First-principles data

At the vdW-DF-cx level, Na2Pt3Se4 [Fmmm] shows a mean density of states in a window of roughly ±0.2 eV centred on E_F of 0.188 states/eV per atom.

According to DFT-r2SCAN, Ti4GaN2S [P-6m2] has a mean density of states in a window of roughly ±0.2 eV centred on E_F of 0.497 states/eV per atom.

At the HSE03 level, TiCuAl4 [P3m1] shows a mean density of states in a window of roughly ±0.2 eV centred on E_F of 0.554 states/eV per atom.

At the DFT-r2SCAN level, titanium monosulfide [P63/mmc] shows a mean density of states in a window of roughly ±0.2 eV centred on E_F of 0.617 states/eV per atom and a mean magnitude of the group velocity on the Fermi surface of 2.746 10⁵ m/s.

At the DFT-r2SCAN level, ScPdSn [F-43m] shows a mean density of states in a window of roughly ±0.2 eV centred on E_F of 0.861 states/eV per atom, a mean magnitude of the group velocity on the Fermi surface of 3.722 10⁵ m/s, a Drude ħω_p (rms average over x, y and z) of 4.303 eV and a ⟨ρλ⟩ (orientational average) of 11.88 10⁻¹⁶ Ω m².

According to DFT-HSE06, Ge2Sn [P4/nmm] has a mean density of states in a window of roughly ±0.2 eV centred on E_F of 0.406 states/eV per atom.

According to r²SCAN+SOC, Ti3Ru [Immm] (-2% biaxial strain in the (001) plane) has a mean density of states in a window of roughly ±0.2 eV centred on E_F of 1.012 states/eV per atom and a mean magnitude of the group velocity on the Fermi surface of 2.745 10⁵ m/s.

According to DFT (LDA), VAl [Pmma] has a mean density of states in a window of roughly ±0.2 eV centred on E_F of 0.886 states/eV per atom and a mean magnitude of the group velocity on the Fermi surface of 2.465 10⁵ m/s.